Simulation summary

Within HSE06 + transition-state theory with a kT/h prefactor, near-interface Si dangling bond (back bonds: 2 Si, 1 O) in HfSiO$_{4}$ on Si(001) (0.7 Å into the Si from interface 1, the upper (001) face of Si against HfSiO4, total charge 0, reaction: Si-H → H in one of that atom's back bonds) (remark: one path at one site in one model; this method missed its lab check) is found to have a decadic logarithm of the forward rate constant in 1/s, corrected for zero-point energy, at 125 °C of -12.5 and a decadic logarithm of the forward rate constant in 1/s, corrected for zero-point energy, at 400 °C of -1.9.
O2 adsorbed on Ru(10-15) precovered with 0.6 cymene per nm² (1.69 nm² cell, cymene: p-cymene) was studied in r2SCAN+rVV10//rev-vdW-DF2 (remark: the same calculation in rev-vdW-DF2 missed its lab check on clean surfaces; an adsorbed state may be short-lived; it may split as it lands; the search may have missed a lower arrangement of the layer), where its binding energy to the surface (negative if bound) equals -2.96 eV.
Within optB88-vdW//rev-vdW-DF2, the Mo(OH)Cl$_{4}$* + H* → MoCl$_{4}$* + H$_{2}$O* step on the (110) facet of tetragonal-phase MoSi$_{2}$ with Mo/Si termination (remark: this method puts whole depositions too far uphill) is found to have an energy change of the surface reaction, each species adsorbed on its own of 0.07 eV.
the second saddle point along the aqueous acid-hydrolysis pathway for Si-O bond scission in Si(OSiH$_{3}$)(OH)$_{2}$-OSiH$_{3}$ by H$_{3}$O⁺ (SiO$_{2}$ cluster model) (2 further explicit waters, etchant at 1 mol/L, associative path; at this point: Si-O breaks and H transfer) was studied in B3LYP-D4/C-PCM, where its Si–O(leaving group) distance equals 2.274 Å and its absolute value of the imaginary frequency equals 156 1/cm.